We ran r2SCAN on Mg2PdAu8 in C2/m and found that its product of resistivity and electron mean free path along the least favourable axis is 14.1 ×10⁻¹⁶ Ω m². We ran r2SCAN+rVV10 on the 121Sb Mössbauer spectrum of SnSbSe3 in P21/m and found that its Sb isomer shift relative to InSb is -6.62 mm/s, its antimony nuclear quadrupole coupling e²Qq is 0.85 mm/s, its EFG Vzz (Sb) is -1.95 ×10²¹ V/m² and its quadrupole asymmetry parameter for antimony is 0.86. We ran r2SCAN+U on CaZnMn3Si5O15 in P-1 and found that its average electron effective mass is 0.46 m_e. We ran r2SCAN+rVV10 on Pd3In2Bi2 in R-3m and found that its EFG Vzz (In) is 11.0 ×10²¹ V/m², its quadrupole asymmetry parameter for indium is 0.00, its magnitude of e²qQ/h at the In site is 205 MHz, its highest pure quadrupole resonance frequency of indium is 34.2 MHz, its EFG Vzz (Bi) is 34.3 ×10²¹ V/m² and its quadrupole asymmetry parameter for bismuth is 0.00. When PuHICl in R3m is calculated with HSE06, the calculated direct band gap is 3.00 eV. We ran r2SCAN on 193Ir Mössbauer spectroscopy of V4RuIr3 in Pmc2_1 and found that its mean IS (vs. metallic Ir) is 1.30 mm/s. We ran r2SCAN on ordered Hf0.2Zr0.8 in Imma and found that its hyperbolic bandwidth is 0.00 eV and its average interband ε₂ between 800 and 2500 nm is 44. When protactinium monocarbide in Fm-3m is calculated with r2SCAN, the ε1 at 633 nm is 3.5 and the imaginary relative permittivity (2nk) at 633 nm is 9.6.